{"formula": "15R-ZnS", "sg": "R3m", "xc": "r2SCAN+rVV10", "magnetic moment [Bohr magnetons per atom]": 0.0}
{"formula": "Dy₂GeCl₂", "sg": "R3̄m", "xc": "HSE06+D3", "remark": "4f moments left out", "magnetic moment [Bohr magnetons per atom]": 0.0}
{"formula": "W₁₀O₂₉", "sg": "P2/m", "xc": "r2SCAN+U", "remark": "the magnetic order is undecided", "magnetic moment [Bohr magnetons per atom]": 0.0}
{"formula": "Sr₂MnHfO₆", "sg": "I4/m", "xc": "r2SCAN", "magnetic moment [Bohr magnetons per atom]": 0.0}
{"formula": "V4Ga3", "sg": "I4/mmm", "xc": "r2SCAN", "magnetic moment [Bohr magnetons per atom]": 0.0}
{"formula": "YSc₂N₃", "sg": "P3̄m1", "xc": "HSE06", "magnetic moment [Bohr magnetons per atom]": 0.0}
{"formula": "MgNb₄O₁₀", "sg": "P1", "xc": "r2SCAN", "magnetic moment [Bohr magnetons per atom]": 0.0}
{"formula": "VRh₂", "sg": "Cmcm", "xc": "r2SCAN", "magnetic moment [Bohr magnetons per atom]": 0.2}
{"formula": "Lu₄HfN₄", "sg": "I4/m", "xc": "r2SCAN", "magnetic moment [Bohr magnetons per atom]": 0.0}
{"formula": "BiCdS₂Cl", "sg": "Pnma", "xc": "r2SCAN+rVV10", "magnetic moment [Bohr magnetons per atom]": 0.0}
{"formula": "Li₂Tl₂GeTe₄", "sg": "C222", "xc": "r2SCAN+rVV10", "magnetic moment [Bohr magnetons per atom]": 0.0}